According to DFT-r2SCAN, KCo4O8 [P21/c] has a formation energy of -1.2 eV per atom.
According to DFT-r2SCAN, Ti₂CoB₂ [P4/mbm] has a shear modulus of 157 GPa and a Young's modulus of 377 GPa.
According to r2SCAN+rVV10, RbLuS2 [P-3m1] has a formation energy of -2.1 eV per atom.
At the DFT-PBEsol level, V₂Mn₂AlC₃ [P6₃/mmc] shows a calculated band gap of 0.0 eV.